Calculated properties

crystal & space group & case & theory & remark & CBM effective mass [m_e] \\
\hline
GeSiO$_{4}$ & Fmmm & under an applied pressure of 8 GPa & DFT (PBE) & - & 0.57 \\
magnesium zinc oxide (MgZn$_{4}$O$_{5}$) & I$\bar{4}$m2 & (100) in-plane biaxial strain of -4.5% & DFT (PBE) & - & 0.19 \\
Ge$_{2}$NI & Pmn2$_{1}$ & - & GLLB-SC & - & 0.59 \\
magnesium zinc oxide (MgZn$_{7}$O$_{8}$) & R3m & (10$\bar{1}$0) in-plane biaxial strain of -1.5% & DFT-LDA & - & 0.14 \\
Li6MgF8 & Fm-3m & - & PBEsol+D3(BJ) & - & 0.74 \\
barium hafnium tin oxide (Ba$_{3}$HfSn$_{2}$O$_{9}$) & P4/mmm & under an applied pressure of 3 GPa & DFT (PBE) & - & 0.25 \\
GaAlPSb & I212121 & +1.8% shear strain between [100] and [001] & DFT (PBE) & - & 0.09 \\
gallium aluminum oxide (GaAlO$_{3}$) & R3m & (0001) in-plane biaxial strain of -2% & PBE+D4 & - & 0.35 \\
Ge2AlTaO6 & P4/mmm & - & rSCAN & - & 0.27 \\
SnSi5C6 & P3m1 & - & DFT (r2SCAN) & - & 0.45 \\
β-Li$_{3}$AsO$_{4}$ & - & - & DFT (PBEsol) & - & 0.60 \\
Sc2InGaAl2N6 & P1 & - & SCAN & doubtful & 0.71 \\
cesium silver tantalum sulfide (Cs$_{2}$AgTaS$_{4}$) & Fddd & uniaxially strained by +3% along [100] & AM05 & - & 2.54 \\
lutetium scandium aluminum oxide (Lu$_{2}$ScAlO$_{6}$) & I4/m & - & PBE+rVV10L & - & 0.92 \\
tetragonal PbTiO3 & P4mm & - & DFT (PBEsol) & doubtful & 0.84 \\
scandium aluminum nitride (Sc$_{5}$Al$_{3}$N$_{8}$) & P3m1 & - & DFT-LDA & - & 0.58 \\